Simulation summary

Q: What does HSE12s give for a (010) surface slab of V3W3Cr2 (~8 Å thick ({110} of the parent tetragonal lattice), outermost V replaced by Nb)?
A: The work function is 4.85 eV.

Task: estimate the TM result for the Ta4Mo (10-11) surface (R-3m) (d_slab = 11.5 Å).
Answer: work function 3.74 eV

Task: estimate the HSE06 result for the BaZn2 (110) surface (Imma) (d_slab = 8.4 Å).
Answer: work function 2.61 eV

Q: What does LDA give for the Rb2TcBr2I4 (001) surface (C2/m) (d_slab = 6.3 Å) (remark: doubtful: a label or description may not fit the structure that was computed)?
A: The work function is 5.09 eV.

Q: What does r2SCAN give for the MoPd8 (110) surface (I4/mmm) (d_slab = 5.8 Å)?
A: The work function is 4.82 eV.

Q: What does r2SCAN+SOC give for the LaPt (110) surface (Fm-3m) (d_slab = 4.2 Å)?
A: The work function is 3.21 eV.

Task: estimate the PBEsol result for the Y3Co2Ni (110) surface (P4/mmm) (d_slab = 9.4 Å).
Answer: work function 3.38 eV

Q: What does MS0 give for a (110) surface slab of Zr3RhN (around 9 Å in thickness, indices relative to the ordered structure's axes, outermost Zr exchanged for Hf)?
A: The work function is 3.37 eV.